DFT results

1. Au2ScInS4 [P2221, No. 17]: DFT-PBEsol formation energy from the elements -0.63 eV per atom